First-principles data

Crystal  System  Theory  Remark  Result
amorphous In2O3 with an O vacancy  180-atom sample no. 3  HSE06 (relaxed in HSE06) + transition-state theory with r2SCAN prefactors  a learned potential made the glass; not checked against measurements  activation energy for defect diffusion (charge +2, 100–400 °C) 1.15 eV; log D0 (base 10, D0 in cm²/s) from the Arrhenius relation D = D0 exp(-Ea/kT), q = +2, 100 to 400 °C -2.0
alpha-Al2O3  v_Al-C_Al associate, charge -1, spin 1/2, about C1 symmetry, nucleus: Al with 6 O at 1.84 to 1.98 Å, 1.87 Å from the atom with the most spin  HSE06  -  quadrupole coupling constant CQ(²⁷Al) -2.00 MHz; electric field gradient asymmetry parameter 0.59; spin-up minus spin-down electron count in the atom's Voronoi cell -0.005 electrons; site-projected net spin of s character (PAW sphere) -0.002 electrons; atomic p spin population ρp (PAW sphere) -0.004 electrons